First-principles data

Compound  Case  Method  Remark  Result
CH$_{3}$CHC* on Si-terminated HfSi(210) (cell axes b < c < a)  -  rev-vdW-DF2  -  shortest interfacial C–Si bond, adsorbate C to surface Si 1.90 Å; shortest interfacial C–Hf bond, adsorbate C to surface Hf 2.22 Å; longest C-C bond length in the adsorbate 1.50 Å; largest C-H bond length inside the adsorbate 1.11 Å
adsorbed CHCCHCHCC on the Si-terminated (011) facet of IrSi (axes chosen so that b < a < c)  -  rev-vdW-DF2  -  shortest interfacial C–Si bond, adsorbate C to surface Si 1.81 Å; shortest interfacial C–Ir bond, adsorbate C to surface Ir 2.10 Å; longest C-C bond length in the adsorbate 1.46 Å; largest C-H bond length inside the adsorbate 1.10 Å
adsorbed CH$_{2}$NH on the Si-terminated (011) facet of PtSi (axes chosen so that b < a < c)  -  rev-vdW-DF2  -  shortest interfacial C–Si bond, adsorbate C to surface Si 1.97 Å; shortest interfacial N–Si bond, adsorbate N to surface Si 1.75 Å; internal C-H bond length of the adsorbate 1.10 Å; internal C-N bond length of the adsorbate 1.49 Å; internal N-H bond length of the adsorbate 1.02 Å
CH$_{3}$CCHC(CH$_{2}$)O on the mixed nickel/silicon-terminated NiSi (111) surface  -  rev-vdW-DF2  -  shortest interfacial C–Si bond, adsorbate C to surface Si 1.90 Å; shortest interfacial O–Si bond, adsorbate O to surface Si 1.72 Å; shortest interfacial C–Ni bond, adsorbate C to surface Ni 2.03 Å; longest C-C bond length in the adsorbate 1.53 Å; internal C-O bond length of the adsorbate 1.34 Å
adsorbed CHCN on Si-terminated CoSi$_{2}$(111)  -  rev-vdW-DF2  -  shortest interfacial C–Si bond, adsorbate C to surface Si 1.89 Å; shortest interfacial C–Co bond, adsorbate C to surface Co 2.14 Å; shortest interfacial N–Si bond, adsorbate N to surface Si 1.85 Å; internal C-H bond length of the adsorbate 1.10 Å; C–C bond distance in the adsorbate 1.36 Å; internal C-N bond length of the adsorbate 1.23 Å
CHCHCHC adsorbed on Si-terminated hexagonal MoSi2(10-11)  -  rev-vdW-DF2  -  shortest interfacial C–Si bond, adsorbate C to surface Si 1.85 Å; shortest interfacial C–Mo bond, adsorbate C to surface Mo 2.30 Å; longest C-C bond length in the adsorbate 1.51 Å; largest C-H bond length inside the adsorbate 1.10 Å
adsorbed CCC on Si-terminated Mo$_{3}$Si(110)  -  rev-vdW-DF2  -  shortest interfacial C–Si bond, adsorbate C to surface Si 1.87 Å; shortest interfacial C–Mo bond, adsorbate C to surface Mo 2.14 Å; C–C bond distance in the adsorbate 1.32 Å
cyclo[CH2CH2CH2CHCH] adsorbed on Si-terminated C49-TiSi2(021) (axes a < c < b)  -  rev-vdW-DF2  -  shortest interfacial C–Si bond, adsorbate C to surface Si 1.96 Å; longest C-C bond length in the adsorbate 1.59 Å
adsorbed CHCHNH on Si-terminated NiSi$_{2}$(111)  -  rev-vdW-DF2  -  shortest interfacial C–Si bond, adsorbate C to surface Si 1.86 Å; shortest interfacial N–Si bond, adsorbate N to surface Si 1.78 Å; internal C-H bond length of the adsorbate 1.10 Å; C–C bond distance in the adsorbate 1.37 Å; internal C-N bond length of the adsorbate 1.38 Å; internal N-H bond length of the adsorbate 1.02 Å
CCCC on CsCl-structured RuSi(110), mixed Ru/Si termination  -  rev-vdW-DF2  the surface itself rearranges  shortest interfacial C–Si bond, adsorbate C to surface Si 1.86 Å; shortest interfacial C–Ru bond, adsorbate C to surface Ru 2.08 Å; longest C-C bond length in the adsorbate 1.39 Å
AlMe3 adsorbed on bare β-Si3N4(0001)  coverage 0.67 per nm², intact  r2SCAN+rVV10  the surface is metastable, as it has a lower form; at best metastable, as a reacted form is lower in r2SCAN+rVV10  closest bonding distance of adsorbate C to surface Si 1.93 Å; closest bonding distance of adsorbate Al to surface N 1.87 Å; largest Δr(Al–C) upon adsorption 0.237 Å; largest Δr(C–H) upon adsorption 0.031 Å
adsorbed CH$_{2}$NH$_{2}$ on Si-terminated NbSi$_{2}$(10$\bar{1}$2)  -  rev-vdW-DF2  -  shortest interfacial C–Si bond, adsorbate C to surface Si 1.92 Å; shortest interfacial N–Nb bond, adsorbate N to surface Nb 2.36 Å; internal C-H bond length of the adsorbate 1.10 Å; internal C-N bond length of the adsorbate 1.49 Å; internal N-H bond length of the adsorbate 1.03 Å
1,3-dimethylimidazol-2-ylidene adsorbed on Si0.5Ge0.5(100)-(2×1), with one H on each dimer atom  coverage 0.82 per nm², intact  r2SCAN+rVV10  one random arrangement of the alloy; at best metastable, as a reacted form is lower in r2SCAN+rVV10; a bond of the surface opens  closest bonding distance of adsorbate C to surface Si 1.92 Å; largest Δr(C–N) upon adsorption -0.013 Å
CH$_{3}$CH$_{2}$C adsorbed on the ScSi (010) face terminated by scandium and silicon (c axis shortest, b axis longest)  -  rev-vdW-DF2  the program warned about an electronic state  shortest interfacial C–Si bond, adsorbate C to surface Si 2.02 Å; shortest interfacial C–Sc bond, adsorbate C to surface Sc 2.22 Å; shortest interfacial H–Sc bond, adsorbate H to surface Sc 2.19 Å; longest C-C bond length in the adsorbate 1.53 Å; largest C-H bond length inside the adsorbate 1.15 Å
adsorbed CH$_{3}$C(CH$_{2}$)(CH$_{3}$)N on Si-terminated TaSi$_{2}$(10$\bar{1}$2)  -  rev-vdW-DF2  -  shortest interfacial C–Si bond, adsorbate C to surface Si 1.93 Å; shortest interfacial N–Si bond, adsorbate N to surface Si 1.83 Å; shortest interfacial N–Ta bond, adsorbate N to surface Ta 2.30 Å; longest C-C bond length in the adsorbate 1.54 Å; internal C-N bond length of the adsorbate 1.53 Å
adsorbed CHC on CoSi(100) (mixed Co/Si termination, 12.8 Si/nm² preadsorbed)  1.17 nm² cell  rev-vdW-DF2  -  shortest interfacial C–Si bond, adsorbate C to surface Si 1.86 Å; shortest interfacial C–Co bond, adsorbate C to surface Co 2.14 Å; C–C bond distance in the adsorbate 1.51 Å; internal C-H bond length of the adsorbate 1.10 Å
atomic carbon adsorbed on the Si-terminated (210) surface of TiSi (b < c < a setting)  -  rev-vdW-DF2  the surface itself rearranges  shortest interfacial C–Si bond, adsorbate C to surface Si 1.81 Å; shortest interfacial C–Ti bond, adsorbate C to surface Ti 1.93 Å
HCN on the mixed silicon/titanium-terminated Ti$_{5}$Si$_{3}$ (0001) surface  -  rev-vdW-DF2  the program warned about an electronic state  shortest interfacial C–Si bond, adsorbate C to surface Si 1.98 Å; shortest interfacial C–Ti bond, adsorbate C to surface Ti 2.21 Å; shortest interfacial N–Ti bond, adsorbate N to surface Ti 1.91 Å; internal C-H bond length of the adsorbate 1.10 Å; internal C-N bond length of the adsorbate 1.38 Å
CH$_{3}$CH$_{2}$CH on Ni-terminated δ-Ni$_{2}$Si(100), axes b < a < c  -  rev-vdW-DF2  -  shortest interfacial C–Si bond, adsorbate C to surface Si 1.87 Å; shortest interfacial C–Ni bond, adsorbate C to surface Ni 2.01 Å; largest C-H bond length inside the adsorbate 1.11 Å; longest C-C bond length in the adsorbate 1.53 Å
CH3CH2CH2C adsorbed on Si-terminated ZrSi2(021) (axes c < a < b)  -  rev-vdW-DF2  -  shortest interfacial C–Si bond, adsorbate C to surface Si 1.89 Å; shortest interfacial C–Zr bond, adsorbate C to surface Zr 2.54 Å; longest C-C bond length in the adsorbate 1.56 Å
CHC adsorbed on Si-terminated tetragonal WSi2(112)  -  rev-vdW-DF2  -  shortest interfacial C–Si bond, adsorbate C to surface Si 1.86 Å; shortest interfacial C–W bond, adsorbate C to surface W 2.25 Å; C–C bond distance in the adsorbate 1.45 Å; internal C-H bond length of the adsorbate 1.10 Å